Q: What does GGA-PBEsol give for Be2Ge2P3As [C2] (remark: doubtful)?
A: The ε∞ (isotropic average) is 11.33 and the directionally averaged long-wavelength refractive index is 3.366.

Task: estimate the GGA-PBEsol result for AgHS [Pmc21] (remark: doubtful).
Answer: ε∞ (isotropic average) 6.789 and directionally averaged long-wavelength refractive index 2.606

Q: What does GGA-PBEsol give for Tl3AsSe3 [R3m] (uniaxially strained by +2.25% along [1-100], zero transverse strain) (remark: doubtful)?
A: The ε∞ (isotropic average) is 13.68 and the directionally averaged long-wavelength refractive index is 3.699.
Experimentally, unstrained Tl3AsSe3 (R3m) has a refractive index of 3.15 (single crystal, at 3390 nm, light polarisation listed as perpendicular, [100] acoustic wave).

Q: What does GGA-PBEsol give for Li2Ta2SeO3 [P3m1] (remark: doubtful)?
A: The ε∞ (isotropic average) is 9.487 and the directionally averaged long-wavelength refractive index is 3.080.